DFT results

At the HSE06 hybrid DFT level, Cs2NaFeBr6 (Fm-3m, #225) (remark: not the ground state) shows an atomic volume of 33.5 Å³ per atom.
At the PET-OMat-S (machine-learned potential) level, silver thioarsenate (Pmn21, #31) ((100)-plane biaxial strain: +1%) shows a ΔE vs. the undeformed cell of 1.044 meV/atom and an average in-plane stress (σxx + σyy)/2 (tensile > 0) of 0.704 GPa.